DFT results

ordered InP$_{0.5}$As$_{0.375}$Sb$_{0.125}$ (P3m1), Sb$_\text{P}^{0}$ defect (site 3 of 4), 48-atom supercell by r²SCAN → mean outward shift of the defect site's first shell of neighbours 0.198 Å, largest shift of a host atom 0.205 Å
Sc$_{3}$HfAl$_{8}$ (Cm), v$_\text{Al}^{0}$ defect (site 4 of 4), 36-atom supercell by r²SCAN → mean outward shift of the defect site's first shell of neighbours -0.117 Å, largest shift of a host atom 0.175 Å
Cd2HgO3 (Cm), neutral Cd vacancy, 30-atom cell by r²SCAN → mean outward shift of the defect site's first shell of neighbours 0.590 Å, largest shift of a host atom 1.130 Å
In2GaAlN4 (Amm2), neutral In vacancy, 32-atom cell by r²SCAN → mean outward shift of the defect site's first shell of neighbours 0.153 Å, largest shift of a host atom 0.216 Å